Simulation summary

At the WC level, orthorhombic Mg₃HgTeSe₃ [No. 44] (remark: doubtful: it includes the strain energy of another functional's geometry) shows an energy relative to the R3m order of 2.632 meV/atom.

At the GGA-PBEsol level, monoclinic SrLaAsSe [No. 10] shows an energy relative to the R3m order of 11.98 meV/atom.